compound & symmetry & method & Fermi-level DOS projected onto La 5d orbitals (per eV per La atom) & Fermi-level DOS projected onto La 4f orbitals (per eV per La atom) & Fermi-level DOS projected onto Ir 5d orbitals (per eV per Ir atom) & Fermi-level DOS projected onto Pd 4d orbitals (per eV per Pd atom) \\
\hline
intermetallic La₂IrPd & Amm2 & r2SCAN & 0.64 & 0.060 & 0.19 & 0.067 \\